Computed values

- CsSnBr2Cl (P2_1/c, #14): r2SCAN+rVV10 density 4.09 g/cm³, energy above competing phases 4 meV/atom, cohesive energy 3.18 eV/atom
- RbNaNb2S4 (P-3m1, #164): r2SCAN density 4.49 g/cm³, energy above competing phases 33 meV/atom, cohesive energy 4.69 eV/atom
- Na2Tl (Cmcm): r2SCAN density 4.97 g/cm³, energy above competing phases 10 meV/atom, cohesive energy 1.54 eV/atom, states at Fermi level 0.38 per eV per atom
- CuAlCl4 (I-4): r2SCAN density 2.57 g/cm³, energy above competing phases -9 meV/atom
- Ba2PdTe4 (Immm, #71): r2SCAN+rVV10 density 5.75 g/cm³, energy above competing phases 104 meV/atom, cohesive energy 3.96 eV/atom, states at Fermi level 0.22 per eV per atom
- Cs2MgMnCl6 (Fm-3m): r2SCAN+rVV10 density 3.58 g/cm³, energy above competing phases 13 meV/atom, cohesive energy 3.65 eV/atom
- CeNi2Si (R-3m): r2SCAN density 7.19 g/cm³, cohesive energy 5.13 eV/atom, states at Fermi level 0.926 per eV per atom
- CuCl3 (P-1, #2): r2SCAN+rVV10 density 3.06 g/cm³, energy above competing phases 115 meV/atom, cohesive energy 2.56 eV/atom
- TiRu2Be (Fm-3m, #225): PBE density 8.34 g/cm³, energy above competing phases 113 meV/atom, cohesive energy 6.01 eV/atom, states at Fermi level 1.22 per eV per atom
- Na4Si5O12 (Ima2): r2SCAN+rVV10 density 2.50 g/cm³, energy above competing phases 11 meV/atom, cohesive energy 5.78 eV/atom
- BaMgSbH (P4/nmm, #129): r2SCAN density 4.56 g/cm³, cohesive energy 3.04 eV/atom
- RuSb2Te (P21/c): r2SCAN density 7.70 g/cm³, energy above competing phases -42 meV/atom, cohesive energy 3.72 eV/atom
- HoCuSnCl6 (R3, #146): r2SCAN density 3.71 g/cm³, energy above competing phases 44 meV/atom
- CsLiCl2 (P4/nmm): r2SCAN+rVV10 density 3.16 g/cm³, energy above competing phases 3 meV/atom, cohesive energy 3.49 eV/atom
- ThNI (Pmmn, #59), non-spin-polarized: r2SCAN+rVV10 density 6.87 g/cm³, cohesive energy 6.10 eV/atom
- YIrP (P-6m2), no spin: r2SCAN density 9.16 g/cm³, states at Fermi level 0.633 per eV per atom
- YTe (P6_3/mmc, #194): r2SCAN+rVV10 density 6.13 g/cm³, energy above competing phases 19 meV/atom, cohesive energy 4.98 eV/atom, states at Fermi level 0.63 per eV per atom
- PdAl (P2_13, #198): r2SCAN density 7.70 g/cm³, energy above competing phases -92 meV/atom, cohesive energy 4.77 eV/atom, states at Fermi level 0.25 per eV per atom [observed: PdAl (rhombohedral, R-3): density = 7.75 g/cm³ (298 K, X-ray density, X-ray diffraction)]
- Y2ScTc (Pnma, #62): r2SCAN density 5.25 g/cm³, energy above competing phases 52 meV/atom, cohesive energy 4.71 eV/atom, states at Fermi level 0.83 per eV per atom
- NaBaHg2Sn2 (P-6m2, #187): PBE density 7.45 g/cm³, energy above competing phases 5 meV/atom, cohesive energy 2.03 eV/atom, states at Fermi level 0.42 per eV per atom
- LiBeBr3 (P4_2/mnm, #136): r2SCAN+rVV10 density 3.30 g/cm³, energy above competing phases 16 meV/atom, cohesive energy 3.36 eV/atom
- Ca2ZnN2 (I4/mmm): r2SCAN density 3.61 g/cm³, cohesive energy 3.91 eV/atom
- NbSe2Br2 (C2/m): r2SCAN+rVV10 density 5.30 g/cm³, energy above competing phases -18 meV/atom, cohesive energy 3.93 eV/atom
- Cs4GeBr3Cl3 (R3c, #161): r2SCAN+rVV10 density 3.68 g/cm³, cohesive energy 3.24 eV/atom
- LaTi2O5F (Cm): PBEsol density 4.65 g/cm³
- Mo3Al2B10 (R-3m, #166): r2SCAN+rVV10 density 5.71 g/cm³, energy above competing phases 60 meV/atom, cohesive energy 6.14 eV/atom, states at Fermi level 0.34 per eV per atom
- SrPt3Al2 (P6/mmm, #191): PBEsol density 11.19 g/cm³, states at Fermi level 0.24 per eV per atom
- TlIn3I2Br2 (P2_1/m, #11): r2SCAN+rVV10 density 5.86 g/cm³, energy above competing phases 10 meV/atom, cohesive energy 2.70 eV/atom
- Ba3Rh4Ge4 (I-43m, #217): PBEsol density 7.81 g/cm³, states at Fermi level 0.54 per eV per atom
- RbP4N7 (Pnma, #62): r2SCAN density 3.56 g/cm³, energy above competing phases -30 meV/atom, cohesive energy 4.63 eV/atom
- NbCuP2 (I-42d): r2SCAN density 4.54 g/cm³, energy above competing phases 473 meV/atom, cohesive energy 4.42 eV/atom, states at Fermi level 0.20 per eV per atom
- Na10Be4Si4O17 (P-43m, #215): r2SCAN density 2.83 g/cm³, energy above competing phases 3 meV/atom, cohesive energy 5.25 eV/atom